DFT results

At the r²SCAN on r²SCAN+rVV10 geometries level, an N atom (in H3N2; bonded to 2 H and N, and to Zn of the surface) of the adsorbed product of the step N2H4 → NHNH2* + H* (N2H4 dissociates at a bond to H) on clean wz-ZnO(10-10) surface (0.75 nm⁻² coverage) (remark: the product may have lower forms) shows a ground-state Bader charge of N of -0.89 e, a Bader charge of N with the core hole (hole charge included) of -1.01 e and a change in adsorbate Bader electron population from the ground state to the core-hole state (overestimates electron transfer) of 0.31.
At the DD-PBE0 on HSE06 geometries level, the Cl-H pair (Cl_{O}–H_{i}) in monoclinic ZrO2 (charge -1, spin 1/2, on the O site with 3 Zr at a mean 2.09 Å, about C1 symmetry, nucleus: Cl with 1 H at 2.42 Å, 4 Zr at 2.44 to 2.85 Å and 3 O at 2.55 to 2.77 Å, part of the defect, 2.47 Å from the atom with the most spin) shows a quadrupolar coupling constant CQ of chlorine-35 of 11.8 MHz and a Voronoi atomic spin population ρ of 0.021 electrons.
At the HSE06-D3(BJ)//r²SCAN+rVV10 with a ωB97M-V cluster correction level, the etch step (*O)SiF3 + COF2(g) → *OCOF + SiF4(g) (COF2 breaking the last Si-O back bond; once the site has reacted with 2 HF) on amorphous SiO2 with an areal fluorine density of 4.1 atoms/nm² (Si site, reactant r(Si-F) = 1.56, 1.57, 1.57 Å and r(Si-O) = 1.60 Å, rupture of the 1.60 Å bond, A_cell = 1.45 nm²) (remark: not checked against measurements; a better way to the gas may need less; one patch of a glass that a learned potential made; one site of one small amorphous model; the surface is metastable, as it has a lower form) shows an energy required to desorb the volatile reaction product of 0.39 eV.
According to r²SCAN+rVV10, a free-standing (100) film of 6 cation layers cut from polar orthorhombic (Pca21) HfO2 (polar axis c, 1×2 cell, bare, doped with 1 La for Hf and 1 F for O per 51 Å² cell, dopants in the second cation layer) (remark: not checked against measurements) has a mean Δ bond vector, doped vs undoped, in cation layer 1 from the dopant-side face of 0.23 Å, a mean Δ bond vector, doped vs undoped, in cation layer 2 from the dopant-side face of 0.27 Å, a mean Δ bond vector, doped vs undoped, in cation layer 3 from the dopant-side face of 0.08 Å, a mean Δ bond vector, doped vs undoped, in cation layer 4 from the dopant-side face of 0.02 Å, a mean Δ bond vector, doped vs undoped, in cation layer 5 from the dopant-side face of 0.01 Å and a mean Δ bond vector, doped vs undoped, in cation layer 6 from the dopant-side face of 0.00 Å.
At the r²SCAN+rVV10//rev-vdW-DF2 level, the decomposition of adsorbed Mo(N(CH3)2)4 to adsorbed Mo(CH3NCH2)(N(CH3)2)3 and adsorbed H on molybdenum (321) precovered with 10.8 oxygen atoms per square nanometer (1.67 nm² surface supercell) (remark: the same calculation in rev-vdW-DF2 missed its lab check on clean surfaces' barriers; the layer rearranges into a higher form than its reference, and a lower one may exist) shows an activation energy from the adsorbed reactant of 0.54 eV, a TS energy vs. gas-phase reactant of -2.97 eV and an ETS(covered) − ETS(clean), both relative to the gas phase of 1.30 eV.
At the HISS + one-dimensional multiphonon theory with HSE06 coupling level, Ni on B's site in BN (F-43m) (net spin 2 μB at charge -1 and 1 μB at charge -2) (remark: such values missed their lab check badly, and real capture can be far faster) shows a direct nonradiative multiphonon electron capture cross section at T = 300 K, initial charge state -1 of 1.6e-18 cm².
At the rev-vdW-DF2//r²SCAN+rVV10 level, the reaction H2S(g) → SH* + H* (dissociative adsorption) at the two atoms of one dimer (bare Ge and bare Ge) on bare Ge(001)-2×1 surface (surface cell area 2.56 nm²) (remark: r2SCAN+rVV10 missed its lab check on barriers) shows a barrier height referenced to the adsorbed state of 0.38 eV, a TS energy vs. separated reactants of -0.29 eV and an activation energy for the back reaction of 1.09 eV.
According to DFT (r2SCAN), an interfacial N dangling bond backed by two Ga and one Al, with F added, in SiO2 on the polar faces of Al0.25Ga0.75N (in the Al0.25Ga0.75N, 1.1 Å away from interface 2 with SiO2, nitrogen face (000-1)) (remark: one site in one model; the site was built around H, so may be tight; a lower structure may be missing; not checked against measurements) has a binding energy of F relative to a free F atom (positive if bound), charge state 0 before and after binding of 2.25 eV and a binding energy relative to an isolated F atom (positive if bound) with the Fermi level at the valence band maximum of Al0.25Ga0.75N of 2.25 eV.
At the HSE06 on r²SCAN geometries level, a Zn atom (neighbours O at 1.85, 1.85 and 1.95 Å; nearest metal Zn at 2.96 Å; 2.29 Å from the defect) at an O vacancy (charge +2; the missing O was bonded to 2 Ga and 1 Zn; nearest metals Ga at 2.3 Å, Zn at 2.3 Å, Ga at 2.4 Å, Ga at 3.1 Å and Ga at 3.4 Å) in amorphous gallium-zinc oxide (2:1 Ga:Zn) (remark: such values missed their lab check; a learned potential made the glass) shows a nuclear quadrupole coupling constant C_Q of ⁶⁷Zn of 58.0 MHz and a quadrupolar asymmetry of 0.40.
According to DFT (r2SCAN), an O atom (bonded to 2 Ga and 1 Zn; 3.58 Å from the defect) at interstitial H (charge +1; as a hydroxyl; nearest metals Zn at 2.3 Å, Zn at 2.4 Å, Ga at 2.6 Å, Zn at 2.7 Å and Zn at 3.1 Å) in amorphous gallium-zinc oxide (1:2 Ga:Zn) (remark: not checked against measurements; a learned potential made the glass; includes a lasting rearrangement of the glass; without the cell's charged background, about 0.2 eV higher per unit of positive charge; with the core hole its sign may differ) has an O 1s BE shift (initial state only) vs. mean O BE of the defect-free film of 0.10 eV and a change in the atom's initial-state O 1s binding energy on introducing the defect of 0.11 eV.
At the rev-vdW-DF2 level, outward diffusive transport of nitrogen at the stepped (10-15)-oriented Ru surface (4.9 at./nm² of adsorbed N (5 per simulation cell), weakest-bound atom migrating from the deeper (2.15–4.3 Å) to the shallower (≤ 2.15 Å) subsurface region, most stable site in each, others as surface spectators) (remark: not checked against measurements; not the effective barrier, as the route passes a lower minimum that would trap the atom) shows a transition-state energy relative to the initial state, excluding zero-point energy of 1.05 eV.
According to LAK on r²SCAN geometries, an O atom (bonded to 2 Ga and 1 Zn; 3.16 Å from the defect) at interstitial H (charge -1; as H on metal; nearest metals Zn at 1.6 Å, Ga at 1.8 Å, Ga at 2.4 Å, Ga at 2.8 Å and Ga at 2.9 Å) in amorphous indium gallium zinc oxide with an atomic ratio of In:Ga:Zn = 1:4:1 (remark: such values missed their lab check; a learned potential made the glass; usually not the lowest form at this charge; includes a lasting rearrangement of the glass) has a ¹⁷O QCC (C_Q) of 4.56 MHz.
At the PBEsol on r²SCAN geometries level, Re at the Ta position in Ta4N5 (I4/m, No. 87) (remark: not checked against measurements) shows a Re impurity formation energy, referenced to bulk Re and bulk Ta of 3.41 eV.
According to hybrid DFT (HSE06), the C-F pair (C_{O}–F_{O}) in HfZrO4 (Pc, No. 7) (polar orthorhombic phase, Hf and Zr in alternate (001) planes, charge 0, spin 1/2, on the O site with 1 Hf and 2 Zr at a mean 2.11 Å and the O site with 2 Hf and 2 Zr at a mean 2.19 Å, about C1 symmetry, nucleus: O with 2 Zr at 2.13 to 2.25 Å and 2 Hf at 2.15 to 2.25 Å, 2.55 Å from the atom with the most spin) (remark: this charge is never the stable one) has a ¹⁷O HFC principal value Aii (lowest in magnitude) of -20.2 MHz, a ¹⁷O principal hyperfine coupling constant (middle by magnitude) of -20.5 MHz, a largest-magnitude principal value of the ¹⁷O hyperfine tensor of -47.6 MHz and a core correction A1c to the ¹⁷O Fermi-contact hyperfine coupling of 7.13 MHz.
At the HSE06 + one-dimensional multiphonon theory level, vanadium at the Ge position in rutile GeO2 (P42/mnm, No. 136) (N↑ − N↓ equivalent to 0 μB at q = +1 and 1 μB at q = 0) (remark: other routes probably dominate; such values missed their lab check badly, and real capture can be far faster) shows a hole capture cross section by direct multiphonon emission at 150 K for the defect in charge state 0 of 5.2e-20 cm², a hole capture cross section by direct multiphonon emission at 450 K for the defect in charge state 0 of 2.5e-20 cm², a direct multiphonon hole capture coefficient at 300 K for the defect in charge state 0 of 3.5e-13 cm³/s and an apparent activation energy Eσ for hole capture at charge 0, from the cross-section near 300 K of -0.02 eV.
According to RPBE//rev-vdW-DF2, Rh(hfac)(CO)2(ads) → Rh(hfac)(CO)(ads) + CO(ads) on Rh(111) bearing 15.9 Zn atoms per square nanometre (1.57 nm² cell, hfac: hexafluoroacetylacetonate) (remark: the barrier may be too high, as the path starts above the reactants' lowest state; the reactant is unbound in this method, so this means little) has an activation energy from the adsorbed reactant of 0.27 eV.
At the DFT (r2SCAN) level, interstitial O in amorphous In-Ga-Zn oxide (In:Ga:Zn = 1:2:1) (at a site where it rests at charge 0 as a peroxide ion, with O bonded to Ga at 1.93 Å, Zn at 1.99 Å, and O bonded to Ga at 1.84 Å) (remark: a learned potential made the glass; not checked against measurements, and a related check on crystals missed; one site in one model) shows a (0/-2) transition level above the valence band of 0.70 eV.
According to rev-vdW-DF2, the reaction Ni(CH2CHCH2)Cp(g) + 2 SiH3Cl(g) → NiSi(s) + CpH(g) + CH3CHCH2(g) + SiCl2(g) + 2 H2(g) (remark: this method missed its lab check, putting depositions too far uphill) has an electronic contribution to the reaction energy of -0.87 eV, a ΔG_rxn (200 °C, each gas at 1 bar) of -2.13 eV, a ΔG_rxn (300 °C, each gas at 1 bar) of -2.39 eV and a ΔG_rxn (400 °C, each gas at 1 bar) of -2.65 eV.
According to harmonic transition-state theory on optB88-vdW//rev-vdW-DF2, the reaction Al(CH3)2ClI* → Al(CH3)ClI* + CH3* on Al/Cu-terminated η2-CuAl(001) (axes b < c < a) (remark: the same calculation in rev-vdW-DF2 missed its lab check on barriers) has a base-10 logarithm of the forward reaction rate constant in s⁻¹ at 200 °C of 1.8, a base-10 logarithm of the forward reaction rate constant in s⁻¹ at 300 °C of 3.6, a base-10 logarithm of the forward reaction rate constant in s⁻¹ at 400 °C of 4.8 and a log₁₀(k_−1/s⁻¹), reverse step, per site with θ = 1 for each reacting adsorbate, T = 300 °C of -0.9.
At the PBEsol on rescaled r²SCAN geometries level, an additional F atom in a-Al60Ti40 (averaged over structural models, half occupation of the deepest site at equilibrium with ideal-gas F2) (remark: not checked against measurements; a learned potential made the glass) shows a decadic logarithm of the 25 °C gas pressure in bars of -108.8, a decadic logarithm of the 100 °C gas pressure in bars of -85.1 and a decadic logarithm of the 400 °C gas pressure in bars of -43.3.
According to r²SCAN+rVV10 on rev-vdW-DF2 geometries, an ordered monolayer of the aminosilane C14H16F17NSi (O-H* + R-SiMe2(NMe2) → O-SiMe2R* + HNMe2, R = 1H,1H,2H,2H-perfluorodecyl) on 4H-SiC(0001) with one OH on every top-layer Si atom (remark: this kind of calculation missed its lab check; on the hexagonally stacked one of this polytype's two terraces; at one density or more, the reference surface relaxed to a lower form) has an optimal packing density among 2.04, 2.44 and 3.05 (lowest energy per molecule) of 2.04 molecules/nm².
According to DFT (r2SCAN), the H-H pair (H_{i}–H_{i}) in rhombohedral LaAlO3 (charge +2, atom: O with 1 H at 0.98 Å, 2 Al at 1.96 to 2.03 Å and 4 La at 2.59 to 3.03 Å, 1.0 Å from the defect) has a ground-state Bader charge of O of -1.49 e and a change in O Bader charge relative to the perfect crystal of 0.06 e.
At the r²SCAN ΔSCF on r²SCAN+rVV10 geometries level, a C atom (in a molecule with no bond to the surface; bonded to 2 F and C; one of 2 alike) of intact adsorbed hexafluorobutadiene on amorphous Al2O3 with a surface OH density of 7.2 nm⁻² (0.90 nm⁻² coverage) (remark: its lab check passed, but had no case like this; one small patch, and a learned potential made the glass; the surface is metastable, as it has a lower form) shows a C 1s BE (vs. E_vac of the adsorbate-free surface, one-point calibration to experiment) of 295.17 eV.
At the ωB97M-V//PBE0-D3(BJ) level, the gas-phase reaction GaCl3(py) → GaCl3 + pyridine (py: pyridine) (remark: this method missed its lab check) shows a ΔrG (700 K, 1 bar) of 29 kJ mol⁻¹.